crystal & space group & theory & result \\
\hline
Pr2Mn3Cu9As7 & P-6 & DFT-r2SCAN & occupation n_4s per As atom 1.6; arsenic 4s band centre (filled states only, Fermi level at zero) -12.23 eV; occupation n_4p per As atom 4.2; arsenic 4p band centre (filled states only, Fermi level at zero) -4.36 eV \\
Al$_{3}$CuNi$_{2}$Sc$_{3}$ & No. 189 & DFT-r2SCAN & ε$_{1}$ at 633 nm 1.3; absorptive part ε$_{2}$ of the complex permittivity for 633 nm light 25 \\
Pt$_{2}$Zr$_{2}$Hf & No. 127 & DFT-r2SCAN & L* 80; a* -1; b* 10; C*$_{ab}$ 10 \\
SmBi2O4Cl & P4/mmm & DFT-r2SCAN & K/μ 2.01; v$_{l}$ 3.93 km/s; shear sound velocity 2.15 km/s; v$_{m}$ 2.40 km/s; Debye temperature 277 K; κ$_{L}$,min 0.69 W m⁻¹ K⁻¹ \\
CoLa$_{3}$O$_{7}$ & No. 63 & r2SCAN+U & heat of formation -2.80 eV per atom \\
Al$_{2}$Ni$_{7}$Sc$_{3}$ & No. 166 & DFT-r2SCAN & mean atomic volume 13.6 Å^3/atom \\
Al$_{3}$Zn$_{5}$Y$_{2}$ & No. 115 & DFT-r2SCAN & interband contribution to ε$_{2}$ at 3 eV 19; interband contribution to ε$_{2}$ at 5 eV 6.8 \\
CsGaSe$_{2}$O$_{8}$ & No. 12 & DFT-r2SCAN & hole effective mass along b 1.6 m0; effective mass of holes at 7° to the a-axis 9.1 m0 \\